Simulation summary

Calculations on the reaction SiH4* → SiH3* + H* on Ir(111) precovered with 1.9 hfac per nm² (1.61 nm² cell, hfac: hexafluoroacetylacetonate) with RPBE//rev-vdW-DF2 (remark: not checked against measurements; it may split as it lands; a bond is so stretched that an adsorbate may be little more than its pieces; an adsorbed state may be short-lived) yield a reaction energy with each species adsorbed separately of -1.09 eV.
Calculations on the bond-breaking step CH3OH* → CH3* + OH* on η2-CuAl(001) (b < c < a) terminated in Al/Cu with rev-vdW-DF2 (remark: not checked against measurements) yield a reaction energy with each species adsorbed separately of -1.64 eV.
With rev-vdW-DF2//r²SCAN+rVV10, we obtain for the reaction O-H* + O-Cu(hfac)* → (O)2Cu* + Hhfac (later ligand exchange; following O-H* + Cu(hfac)2 → O-Cu(hfac)* + Hhfac; the grafted Cu is bonded to one O and one OH of the surface) on OH-terminated amorphous SiO2 (4.1 OH/nm²) (1.45 nm² cell) (remark: not checked against measurements; may be largely strain; one patch of a glass that a learned potential made) an energy change of reaction, final state = separated products of 1.64 eV, a reaction energy with products still adsorbed of 0.95 eV and a product desorption energy of 0.70 eV.
Calculations on the ligand transfer F* + SiCl2(CH3)2 → Cl* + SiFCl(CH3)2, which hands Cl to a top Al atom (originally bonded to 5 F) on α-AlF3(01-12) at its fivefold site (1.92 nm² cell) with r²SCAN+rVV10 (remark: not checked against measurements; the ligand ends on another atom) yield a ΔE (most strongly bound state found → separated products) of 1.60 eV.
With r²SCAN+rVV10//rev-vdW-DF2, we obtain for the reaction N2H4* → 2 NH2* on Ru(10-15) precovered with 1.2 dmbd per nm² (1.69 nm² cell, dmbd: 2,3-dimethylbutadiene) (remark: not checked against measurements) a reaction energy with each species adsorbed separately of -2.69 eV.
With r²SCAN+rVV10, we obtain for the reaction Me* + H* → CH4 (ligand's removal by adsorbed hydrogen; following CH4 → Me* + H*) on Al(111) clean surface (1.10 nm² cell) (remark: not checked against measurements) an energy change of reaction, final state = separated products of -0.73 eV, a reaction energy with products still adsorbed of -0.83 eV and a product desorption energy of 0.10 eV.
Calculations on the reaction CH3* + H* → CH4(g) (recombinative desorption) at two bonded surface atoms (In-CH3 and N-H) on otherwise adsorbate-free GaN(10-10) surface (1.32 nm² cell) with r²SCAN+rVV10 (remark: not checked against measurements) yield an energy change of reaction, final state = separated products of 1.90 eV, a reaction energy with products still adsorbed of 1.59 eV and a product desorption energy of 0.31 eV.
With rev-vdW-DF2 on r²SCAN+rVV10 geometries, we obtain for the reaction Ge-S + HBr → Ge-Br + H-S of one molecule with one Ge-S bond in GeS2 with an amorphous structure (mean over 3 typical bonds) (remark: the same calculation in r2SCAN+rVV10 missed its lab check on reaction energies; a learned potential made the glass) a ΔEr with respect to the isolated gas molecule and the empty glass host (exothermic if < 0) of -0.10 eV.
With RPBE//rev-vdW-DF2, we obtain for chlorine transfer to the surface (SiHCl3* → SiHCl2* + Cl*) on Si-terminated C54-TiSi2(111) with an initial I adatom density of 5.9 nm⁻² (1.36 nm² cell) (remark: not checked against measurements; the surface itself rearranges; an adsorbed state may be short-lived; the layer has a lower arrangement that the search missed) a reaction energy with each species adsorbed separately of 1.32 eV.
Calculations on the etch step (*Si)3CH + Cl(g) → (*Si)3C• + HCl(g) (Cl• taking H) on 4H-SiC(000-1), with one H on each top C atom (0.98 nm² cell) with rev-vdW-DF2//r²SCAN+rVV10 (remark: not checked against measurements; on the hexagonally stacked one of this polytype's two terraces; without the halogen atom's spin-orbit coupling) yield a reaction energy at infinite separation of both reactants and products of -0.19 eV.
With rev-vdW-DF2 on r²SCAN+rVV10 geometries, we obtain for the reaction Na-O + NH3 → Na-NH2 + H-O of one molecule with one Na-O bond in Na2Si2O5 with an amorphous structure (at one 2.24 Å bond picked as typical, with the attacked Na bonded to 5 O, and the leaving O to 1 Si and 3 Na at angles of 86°, 116° and 120° to the bond) (remark: the same calculation in r2SCAN+rVV10 missed its lab check on reaction energies; a learned potential made the glass; other bonds change too; the search is unsure in glasses with a metal; the attacked bond doesn't fully break; includes a lasting rearrangement of the glass) a ΔEr with respect to the isolated gas molecule and the empty glass host (exothermic if < 0) of 1.68 eV.
Calculations on the reaction Ga(CH3)2* → GaCH3* + CH3* (decomposition of an adsorbed fragment; the group's CH3 moves to a surface Al atom that is three or more bonds from its site, and its Ga atom bonds to a surface As atom that is two bonds from its site) at two bonded surface atoms (Al-CH3 and As-Ga(CH3)2) on otherwise clean AlAs(110) (1.36 nm² cell) with HSE06-D3(BJ)//r²SCAN+rVV10 (remark: not checked against measurements) yield a reaction energy ΔE of 0.49 eV and a best-site reaction energy to the product, among the sites sampled of -0.01 eV.
With rev-vdW-DF2, we obtain for the reaction Al(dmap)* → Al* + dmap* on Al/Cu-terminated θ-CuAl2(101) (dmap: 1-dimethylamino-2-propoxide) (remark: this method puts whole depositions too far uphill) a reaction energy with each species adsorbed separately of 0.37 eV.
Calculations on the etch step (*NH)(*O)SiF2 + HCl(g) → (*NH)SiClF2 + *OH (HCl breaking the Si-O back bond; once the site has reacted with 1 HF) on NH2/OH/NH-terminated a-Si2N2O (1.7, 3.4 and 3.4 groups/nm², respectively) (at the Si that starts bonded to F at 1.58, F at 1.60, O at 1.62 and N at 1.68 Å, whose 1.62 Å bond breaks, 1.18 nm² cell) with rev-vdW-DF2//r²SCAN+rVV10 (remark: not checked against measurements; its edge-sharing tetrahedra may be unusually reactive; one patch of a glass that a learned potential made; one site of one small amorphous model; the surface is metastable, as it has a lower form) yield a relative energy of the product (separated reactants = 0) of 0.05 eV.
Calculations on the reaction SiCl3CH3* → CH3* + SiCl3* on Co/Si-terminated CoSi2(110) with RPBE//rev-vdW-DF2 (remark: not checked against measurements) yield a reaction energy with each species adsorbed separately of -0.05 eV.
Calculations on the reaction Mo(PF3)* → Mo* + PF3* on Si-terminated hexagonal MoSi2(10-11) with r²SCAN+rVV10//rev-vdW-DF2 (remark: this method puts whole depositions too far uphill) yield a reaction energy with each species adsorbed separately of 0.33 eV.